the reaction PtF2* + H* → PtF* + HF* on Si-terminated PtSi(011) (axes b < a < c) | rev-vdW-DF2 (remark: this method missed its lab check; a lower minimum lies just before the saddle; only an estimate, as no saddle converged; further bonds break past the saddle) | activation energy E<sub>a</sub> (reference: reactants adsorbed separately) 0.93 eV
step in which adsorbed CH<sub>2</sub>CCH<sub>2</sub> and adsorbed O react to give adsorbed CH<sub>2</sub>CCH and adsorbed OH on Ir(111) | r²SCAN+rVV10//rev-vdW-DF2 (remark: the same calculation in rev-vdW-DF2 missed its lab check) | activation energy E<sub>a</sub> (reference: reactants adsorbed separately) 1.50 eV
reaction Mo(N(CH3)2)* + H* → Mo* + HN(CH3)2* on Si-terminated Mo5Si3(110) | RPBE//rev-vdW-DF2 (remark: only an estimate, as no saddle converged) | activation energy E<sub>a</sub> (reference: reactants adsorbed separately) 1.50 eV
the reaction IrCl3* + SiCl3* → IrCl2* + SiCl4* on Si-terminated IrSi(011) (axes b < a < c) | optB88-vdW//rev-vdW-DF2 (remark: the same calculation in rev-vdW-DF2 missed its lab check; a bond is so stretched that an adsorbate may be little more than its pieces; the barrier may be far too high, as the path may not begin at the reactant's lowest pose; the path may not begin at the reactant's pose; further bonds break past the saddle) | activation energy E<sub>a</sub> (reference: reactants adsorbed separately) 1.41 eV
reaction Mo(C6H6)(CO)3* + O* → Mo(cyclo[CCHCHCHCHCH])(CO)3* + OH* on Mo(110) | r²SCAN+rVV10//rev-vdW-DF2 (remark: the same calculation in rev-vdW-DF2 missed its lab check) | activation energy E<sub>a</sub> (reference: reactants adsorbed separately) 2.56 eV
cyclo[C(C(CH)(CH<sub>3</sub>))CCHC(CH<sub>3</sub>)(O)CHCH](ads) + O(ads) → cyclo[C(C(C)(CH<sub>3</sub>))CCHC(CH<sub>3</sub>)(O)CHCH](ads) + OH(ads) on Ru(10-11) | optB88-vdW//rev-vdW-DF2 (remark: the same calculation in rev-vdW-DF2 missed its lab check) | activation energy E<sub>a</sub> (reference: reactants adsorbed separately) 1.83 eV
step in which adsorbed CH<sub>2</sub>CHCO and adsorbed O react to give adsorbed CHCHCO and adsorbed OH on Co(0001) | optB88-vdW//rev-vdW-DF2 (remark: the same calculation in rev-vdW-DF2 missed its lab check) | activation energy E<sub>a</sub> (reference: reactants adsorbed separately) 1.14 eV
step in which adsorbed BH<sub>3</sub> and adsorbed F react to give adsorbed BH<sub>2</sub> and adsorbed HF on W(110) | r²SCAN+rVV10//rev-vdW-DF2 (remark: the same calculation in rev-vdW-DF2 missed its lab check) | activation energy E<sub>a</sub> (reference: reactants adsorbed separately) 1.79 eV
formation of Hhfac* and NH<sub>2</sub>NH* from hfac* and N<sub>2</sub>H<sub>4</sub>* on Rh(111), Hhfac: hexafluoroacetylacetone (enol), hfac: hexafluoroacetylacetonate | r²SCAN+rVV10//rev-vdW-DF2 (remark: the same calculation in rev-vdW-DF2 missed its lab check; the saddle has no imaginary mode on a rigid slab; a lower minimum lies just before the saddle; the slab's lower magnetic state isn't used; the top lies below the separated reactants or products) | activation energy E<sub>a</sub> (reference: reactants adsorbed separately) -0.11 eV
step in which adsorbed Al(CH<sub>3</sub>)<sub>3</sub> and adsorbed IrF<sub>6</sub> react to give adsorbed Al(CH<sub>3</sub>)<sub>3</sub>F and adsorbed IrF<sub>5</sub> on Al/Ir-terminated IrAl(110) | rev-vdW-DF2 (remark: this method missed its lab check; a bond is so stretched that an adsorbate may be little more than its pieces; the surface itself rearranges; the barrier may be far too high, as the path may not begin at the reactant's lowest pose; only an estimate, as no saddle converged) | activation energy E<sub>a</sub> (reference: reactants adsorbed separately) 0.74 eV
reaction HF* + O* → OH* + F* on Al-terminated θ-CuAl2(001) | r²SCAN+rVV10//rev-vdW-DF2 (remark: the same calculation in rev-vdW-DF2 missed its lab check; a lower minimum lies just before the saddle) | activation energy E<sub>a</sub> (reference: reactants adsorbed separately) 0.62 eV
the reaction WBr5* + H* → WBr4* + HBr* on Si-terminated tetragonal WSi2(112) | optB88-vdW//rev-vdW-DF2 (remark: the same calculation in rev-vdW-DF2 missed its lab check) | activation energy E<sub>a</sub> (reference: reactants adsorbed separately) 1.93 eV
surface step TaF<sub>5</sub>* + AlH<sub>2</sub>* → TaF<sub>4</sub>* + AlH<sub>2</sub>F* on the aluminum-terminated (110) face of Al<sub>3</sub>Ta | r²SCAN+rVV10//rev-vdW-DF2 (remark: the same calculation in rev-vdW-DF2 missed its lab check) | activation energy E<sub>a</sub> (reference: reactants adsorbed separately) 0.10 eV
adsorbed H<sub>2</sub>O + adsorbed I → adsorbed HI + adsorbed OH on Si-terminated TaSi<sub>2</sub>(10-12) | RPBE//rev-vdW-DF2 (remark: the surface itself rearranges) | activation energy E<sub>a</sub> (reference: reactants adsorbed separately) 0.85 eV
reaction MoCl5* + Si* → MoCl4* + SiCl* on Si-terminated hexagonal MoSi2(10-11) | rev-vdW-DF2 (remark: this method missed its lab check; the surface itself rearranges) | activation energy E<sub>a</sub> (reference: reactants adsorbed separately) 1.13 eV
reaction of adsorbed SiF with adsorbed H to give adsorbed HF and adsorbed Si on the (111) surface of NiSi terminated by both Ni and Si | rev-vdW-DF2 (remark: this method missed its lab check) | activation energy E<sub>a</sub> (reference: reactants adsorbed separately) 2.16 eV